With r²SCAN, we obtain for a ScMnGe(0 0 1) slab (P4/nmm) (13.4 Å film) a density of states within about 0.2 eV of the Fermi energy of 0.360 states/eV per atom, a spin polarization ratio near the Fermi energy of -57.00 % and a largest atomic spin magnetic moment of 3.905 μ_B.